Computed values

Calculations on the initial uptake of tetrakis(dimethylamido)zirconium after the inhibitor (dimethylamino)trimethylsilane (100 Pa; a layer with a one-molecule gap in each cell wherever it stays) on bare Cu(111) versus hydroxylated monoclinic ZrO2(-111), with 4.5 bridging OH per nm² (precursor gas at 10 Pa) with transition-state theory on rev-vdW-DF2//r²SCAN+rVV10 (no better than guessing on published processes) (remark: this method missed its lab check on sticking probabilities; first steps on ideal surfaces, not a film's selectivity; this approach missed its lab check on selectivity) yield a log10(R_Cu(111)/R_ZrO2) for uptake at 150 °C of 8.5.